Simulation summary

The (010) surface of Rh3Zn2Al in Cmmm (slab thickness = 12.6 Å) was studied in r²SCAN, where its surface energy γ equals 2.15 J/m².

Within EAM (force field), Zr4NiAg in P4/mcc is found to have an elastic modulus C44 of 33.71 GPa and a VRH Poisson's ratio of 0.408.

RhNi4 in I4/m was studied in PBEsol, where its bulk modulus K equals 236 GPa.

Within PBEsol, GaB4As3PSb in P1 (remark: doubtful) is found to have an electron effective mass of 0.30 m_0.

Mg2NiO3 in P-3m1 was studied in HISS, where its calculated E_gap equals 6.26 eV.

Within r²SCAN, K2NiBr5 in I4mm is found to have a calculated largest energy gap near the Fermi level of 0.581 eV and a calculated gap between the highest occupied and lowest unoccupied levels of 0.581 eV.

BaPbCl4 in P4/mmm was studied in LDA, where its electron effective mass equals 0.43 m_0.

Within r²SCAN, the (11-20) surface of TlMnAsI6 in P312 (slab thickness = 14.6 Å) is found to have a magnetic moment of 0.56 Bohr magnetons per atom.

Within r²SCAN, S substituting for As in NiAs-type AlAs in P63/mmc (1 in 18) is found to have a unit-cell parameter a of 3.741 Å, a length of lattice vector c of 5.935 Å, a mean distance between the dopant and its 6 nearest neighbours of 2.646 Å and a lattice volume change on a per-atom basis of -0.501 %.

A neutral N-on-P antisite defect (N_P) in In4N2PAs in P3m1 (vs. pure elements, 32 atoms/cell) was studied in PET-OMat-S (machine-learned potential), where its defect formation enthalpy ΔHf equals 0.40 eV.

Within HSE06, a neutral O interstitial in Ca3MnNiO6 in R-3c (44-atom cell, from the pure elements) (remark: not the ground state; doubtful: it includes the strain energy of another functional's geometry) is found to have a defect formation enthalpy ΔHf of 1.58 eV.

Within rVV10, In substituting for Mo in MoO3-II in P21/m (1 in 8) is found to have a total magnetic moment per cell of 3 μB and a highest spin moment of any atom of 1.334 μB.

The (100) surface of Mo2RhNi in I4/mmm (slab thickness = 3.7 Å) was studied in LDA (remark: doubtful: it includes the strain energy of another functional's geometry), where its surface energy γ equals 2.88 J/m².

Within HSE06, the (110) surface of CoPtNi2Al2 in P4mm (slab thickness = 6.0 Å) (remark: doubtful) is found to have a work function of 4.78 eV.

Within r²SCAN+D3(BJ)-ATM, a neutral Zn-on-Br antisite in a sheet of ZnBr2 (36-atom cell, Zn-rich) (remark: doubtful: it includes the strain energy of another functional's geometry) is found to have a defect formation enthalpy ΔHf of 2.13 eV.

A neutral B-on-Al antisite defect (B_Al) (site 2 of 3) in Al3BN2P2 in P3m1 (32-atom simulation cell) was studied in HSE06, where its N(E) within ~0.4 eV of EF equals 0.054 states/eV per atom.